First-principles data

| compound | space group | system | method | remark | result |
|---|---|---|---|---|---|
| ZnGaInO$_{4}$ | P2/m | In vacancy neighboring an Al-on-Zn substitution (VIn–AlZn), Ga and Zn ordered in rows, charge -1, spin 1/2, on the In site with 6 O at a mean 2.19 Å, about Cs symmetry, nucleus: In with 6 O at 2.10 to 2.28 Å, 2.22 Å from the atom with the most spin, mean of 2 alike | DFT-HSE06 | the isotropic part lacks core polarization | A(¹¹⁵In) principal value (smallest in magnitude) -76.2 MHz; ¹¹⁵In A-tensor principal component (middle in magnitude) -77.2 MHz; largest-magnitude principal value of the ¹¹⁵In hyperfine tensor -83.1 MHz |
| the reaction SiF4* → SiF3* + F* on Mo(321) precovered with 16.2 Si per nm² | - | 1.11 nm² cell | harmonic transition-state theory on rev-vdW-DF2 | this method missed its lab check on clean surfaces' barriers; the surface itself rearranges | log10 k$_{b}$ (s⁻¹ per site, unit coverages) at 300 °C 0.0 |
| AlBrCl* → AlBr* + Cl* on the Al-terminated Al$_{3}$Ti(110) surface | - | - | RPBE//rev-vdW-DF2 | - | E$_{a}$ from the adsorbed reactant 0.35 eV |
| WSi$_{2}$ | - | [1$\bar{1}$1] step on the (110) surface, C11b structure, unreconstructed, one layer high, from the vicinal (3 2 -1) surface with terraces 9.8 Å wide, lowest-energy edge termination in PBEsol at midway chemical potentials, whose least coordinated atom is Si with 5 neighbours, stoichiometric, for the W atom with 7 neighbours within 3.13 Å | DFT-PBEsol | - | displacement u$_{⊥}$ from the bulk lattice site (normal to the vicinal plane, positive outwards) -0.15 Å; average bond length change relative to bulk -2.3 %; mean energy of the filled d states (E$_{F}$ set to zero) -2.33 eV |